Computed values

Neutral antisite Ag on the Al sublattice (site 1 of 3) in AgCu4Al3 (Pmma, #51) (32 atoms per supercell) was studied in r²SCAN, where its average displacement of first-nearest-neighbor atoms away from the defect site equals 0.039 Å and its maximum atomic displacement in the host lattice equals 0.088 Å.

Within r2SCAN+rVV10, substitutional Ga on the B site in YRh2NiB (P2/m, #10) (substitution level 1/6) is found to have an average DOS within approximately ±0.4 eV of the Fermi level of 0.164 states/eV per atom.

Al substituting for Ge in Mn2CoGe (F-43m) (1 in 8) was studied in r²SCAN (remark: doubtful: a reported test of magnetic order or of stability may not show what is said of it), where its M_tot per cell equals 70.9 μB and its largest on-site spin moment equals 3.786 μB.

Within PBEsol, a (0001) surface slab of NiCu2Al2 (~10 Å thick, indexed on the ordered crystal's axes, outermost Al replaced by In) is found to have an average DOS within approximately ±0.2 eV of the Fermi level of 0.622 states/eV per atom.

Substitutional Cd on the Tl site in ThTl2Au2Te4 (C2/m, #12) (substitution level 1/8) was studied in PBEsol, where its substitution energy equals 0.61 eV.

Within PBEsol, ordered Ag3In0.5Al0.5(11-20) (R-3, #148) (slab thickness = 11.5 Å) is found to have a calculated band-gap energy of 0.00 eV.

A neutral Ti vacancy defect (site 2 of 3) in Ti3Mo4RuN8 (Cm, #8) (32 atoms per supercell) was studied in r²SCAN, where its average displacement of first-nearest-neighbor atoms away from the defect site equals 0.059 Å and its maximum atomic displacement in the host lattice equals 0.168 Å.

The (001) surface of Ti2VC2 (C2/m) (5.5 Å film) was studied in PBEsol, where its calculated band-gap energy equals 0.00 eV.

In8Sn(001) (I4/mmm, #139) (slab thickness = 10.0 Å) was studied in rMS-RPBEl (remark: doubtful: it includes the strain energy of another functional's geometry), where its surface energy γ equals 0.29 J/m^2.

Ag2GeTe3(110) (Cmc21, #36) (slab thickness = 6.6 Å) was studied in PBEsol, where its E_vac − E_CBM equals 4.37 eV.

Within PBEsol, FeRhS4 (P21/c, #14) is found to have a mean atomic volume of 13.7 Å^3/atom.

Within HISS, SrV3O8(110) (C2/m, #12) (slab thickness = 4.7 Å) is found to have a net magnetization of 0.08 μ_B/atom.

Within LDA, Y2Au (Pnma, #62) is found to have an average DOS within approximately ±0.4 eV of the Fermi level of 0.878 states/eV per atom.

A neutral La vacancy in LaRuNAs (P4/nmm) (32-atom cell) was studied in HSE06, where its average DOS within approximately ±0.4 eV of the Fermi level equals 0.287 states/eV per atom.

Within r2SCAN-L, a sheet of RhNi3Se8 (P-3m1) (1 layer) is found to have a workfunction of 5.37 eV.

Within r²SCAN, substitutional Cl on the S site (next to 2 Hf and 1 Zr) in a sheet of HfZrTiS6 (Cl doping level: 3.33%) is found to have a M_tot per cell of 1 μB and a largest on-site spin moment of 0.359 μB.